Computed values

According to DFT (PBE), monoclinic HfO2 (P21/c) (+1.8% shear strain between [001] and [010]) has an electron effective mass of 1.45 mₑ.
According to PET-MAD-S 1.6 (machine-learned potential), rocksalt SeSn has an E_f of -0.4 eV atom⁻¹. In experiments on SeSn (Pnma), the formation enthalpy is -88.7 kJ/mol (298.15 K).
According to MACE-MPA-0 (machine-learned potential), Lu2O6ScY (R32) (under an applied pressure of 6 GPa) has a volume of 13 Å^3/atom.
At the r2SCAN meta-GGA level, InAlO3 (C2/m) shows an electron effective mass of 0.29 mₑ.
At the HSE06@PBE level, MoSiSn (P3212) ((0001)-plane biaxial strain: -3%, cell clamped out of plane) shows a computed direct band gap of 0.908 eV.
According to HSE06@PBE, In3AlO6 (R3) (+0.8% biaxial strain in the (0001) plane) has a computed energy band gap of 3.0 eV.
At the WC level, NiAs-type BiPt (P63/mmc) shows a density of states within about 0.2 eV of the Fermi energy of 0.462 states/eV per atom and a mean magnitude of the group velocity on the Fermi surface of 8.943 10⁵ m/s.
At the DFT-LDA level, Mo2Se8TaW (Pmm2) shows a computed energy band gap of 0.0 eV.
According to r2SCAN+D4, AsLi3O4 (Pmn21) (under biaxial strain of +1.5% in the (001) plane) (remark: doubtful) has a reciprocal of the direction-averaged inverse hole effective mass of 2.977 mₑ.
According to DFT (PBE), N2SiZn (P3m1) has a volume of 11 Å^3/atom.
According to DFT (PBE), Ba2O6SnZr (P4/mmm) has a volume of 15 Å^3/atom.
According to SCAN, Al2BaO6Zr (P4/mmm) (in the BaAl2TiO6 lattice) has a reciprocal of the direction-averaged inverse hole effective mass of 1.879 mₑ.